First-principles data

At the HSE06 hybrid DFT level, Mn$_{3}$B$_{4}$ [C2/m, no. 12] shows a density of states within about 0.4 eV of the Fermi energy of 0.218 states/eV per atom, a spin polarisation near the Fermi level of -4.43 % and a maximum spin magnetic moment on a single atom of 3.416 μB. When Mn3B4 (orthorhombic, Immm) is measured, the ordered moment is 2.92 μB (for Mn, 4.2 K, Mn I site).
At the r2SCAN meta-GGA level, neutral interstitial Ga in Ag$_{3}$GaBi$_{3}$S$_{8}$ [R$\bar{3}$m, no. 166] (30-site supercell) shows a density of states within about 0.4 eV of the Fermi energy of 0.087 states/eV per atom.
At the HSE06+D3 level, a two-dimensional crystal of Sb$_{2}$STe$_{2}$ [P2/m, no. 10] (1L nanosheet) shows a cleavage energy E$_{cl}$ of 0.24 J/m^2.
According to r2SCAN meta-GGA, a Ti-for-As substitution in a sheet of InAsS$_{3}$ (1 out of 4) (remark: doubtful) has an ionization energy of 5.72 eV.
According to GGA-PBEsol, the Fr$_{2}$Se$_{3}$ (110) surface [Cmc2$_{1}$, no. 36] (13.0 Å thick film) has a CBM depth below vacuum of 2.77 eV.
According to r2SCAN meta-GGA, Ti$_{5}$Ge$_{3}$O [P6$_{3}$/mcm, no. 193] has a density of states within about 0.4 eV of the Fermi energy of 0.531 states/eV per atom.
At the HSE06 hybrid DFT level, the (110) surface of La2YCu3O6 [C2/m] (7.2 Å film) shows an ionization energy of 5.00 eV.
At the r2SCAN meta-GGA level, a Ti-for-Y substitution in Y$_{2}$ScAlN$_{4}$ [C2/m, no. 12] (1 out of 8) shows a ΔE$_{sub}$ of -0.13 eV.
At the HSE06 hybrid DFT level, a Mn-for-Ni substitution in Fe$_{2}$NiZnN [P4/mmm, no. 123] (with 16.7% manganese) shows a density of states within about 0.4 eV of the Fermi energy of 0.174 states/eV per atom, a spin polarisation near the Fermi level of -24.11 %, a total spin moment per cell of 36.02 μB and a maximum spin magnetic moment on a single atom of 3.648 μB.
According to r2SCAN meta-GGA, Ti substituting for V in MnV2O4 [I41/amd] (1 in 8) (remark: not the ground state) has a spin polarisation near the Fermi level of 91.86 %, a total spin moment per cell of 35 μB and a maximum spin magnetic moment on a single atom of 4.184 μB.
According to r²SCAN+rVV10, a two-dimensional crystal of Cu$_{2}$CrS$_{4}$ [P$\bar{4}$2m, no. 111] (number of layers: 3) has an ionization energy of 5.59 eV.
According to OFR2, SnPtTe$_{4}$ [P$\bar{1}$, no. 2] has an optical reflectivity at a wavelength of 589 nm of 56.73 %, a refractive index at 589 nm of 3.661, an extinction coefficient k at 589 nm of 3.481, a refractive index at 193 nm of 1.161 and an extinction coefficient k at 193 nm of 1.842.
According to vdW-DF2, BaAu$_{2}$AlSn [P4/nmm, no. 129] has a density of states within about 0.4 eV of the Fermi energy of 0.494 states/eV per atom.
At the rev-vdW-DF2 level, the ZrNi$_{2}$Ge$_{3}$ (001) surface [I4/mmm, no. 139] (11.9 Å thick film) (remark: doubtful: it includes the strain energy of another functional's geometry) shows a surface energy per unit area of 1.28 J/m^2.
According to r²SCAN+D3(BJ), a sheet of TiOCl [Pmmn] (2 layers) has a ⟨d$_{NN}$⟩ of 2.139 Å, a vertical height h between the lowest and highest atoms of 12.45 Å and an average spacing between adjacent layers of 7.503 Å.
At the vdW-DF3-opt2 level, a Pt-for-Cu substitution in Ag$_{5}$Cu [Amm2, no. 38] (1 out of 6) shows a ΔE$_{sub}$ of -0.45 eV.
At the GGA-PBEsol level, Sr2Pd [I4/mcm] shows a density of states within about 0.2 eV of the Fermi energy of 0.520 states/eV per atom.
At the r2SCAN meta-GGA level, YIn$_{2}$N$_{3}$ [Immm, no. 71] shows a lattice parameter along the a axis of 3.359 Å, a lattice constant b of 4.814 Å, a cell length c of 9.909 Å, a density ρ of 7.473 g/cm^3, a ⟨d$_{NN}$⟩ of 2.333 Å and a mean nearest-neighbour (NN) distance of yttrium for a coordination number of 6 of 2.396 Å.
According to HSE12, the CuIn$_{2}$PSe$_{2}$ (100) surface [I$\bar{4}$m2, no. 119] (4.1 Å thick film) has a computed lowest direct bandgap of 1.714 eV.
At the DFT-LDA level, CsVS$_{2}$ [C2/c, no. 15] shows a density of states within about 0.2 eV of the Fermi energy of 0.617 states/eV per atom and a maximum spin magnetic moment on a single atom of 0.390 μB.
According to r2SCAN meta-GGA, In$_{2}$PSb [P$\bar{3}$m1, no. 164] has a lattice parameter along the a axis of 4.003 Å and a cell length c of 21.08 Å.
According to HISS, the (100) surface of CaZnAs [C2/m] (9.8 Å film) has a computed energy gap of 0.00 eV.
At the r2SCAN meta-GGA level, a neutral La vacancy (14-fold site) in La5Pd2Ga [Fmmm] (32-atom cell, from the pure elements) shows a defect formation enthalpy ΔH$_{f}$ of 0.87 eV.
According to r2SCAN meta-GGA, a Be-for-Al substitution in gamma′-Pt$_{3}$Al (1 out of 8) has a lattice parameter along the a axis of 3.880 Å, a mean dopant–neighbour distance over the 12 closest atoms of 2.726 Å and a relative change in volume per atom of -0.684 %.